DFT results

La2Y2Zn3Ga [R3m] / DFT-PBEsol / polycrystalline P-wave velocity 3.932 km s⁻¹ / polycrystalline shear wave velocity 2.133 km s⁻¹ / Debye characteristic temperature from elastic data 246.8 K